First-principles data

Task: estimate the WC result for GaInPAs in P3m1 ([1-100]–[11-20] shear strain: +1.8%).
Answer: energy relative to the unstrained cell 0.753 meV/atom and shear stress 0.576 GPa

Task: estimate the GFN1-xTB (tight binding) result for In3Ga2AlN6 (indium gallium aluminum nitride) in P3m1 ([11-20]–[1-100] shear strain: +1.5%).
Answer: energy relative to the unstrained cell 0.390 meV/atom and shear stress 0.563 GPa